Calculated properties

La12Y11BiO48 [Cm], (11-1) surface by DFT-r2SCAN -> surface energy 0.8 J/m^2
In4GeS4 [Pa-3], (110) surface by DFT-r2SCAN -> surface energy 0.7 J/m^2
Nb48BeSi15 [P1], (001) surface by DFT-r2SCAN -> surface energy 2.5 J/m^2
Pb2Te3 [C2/c], (20-1) surface by r²SCAN+rVV10 -> surface energy 0.4 J/m^2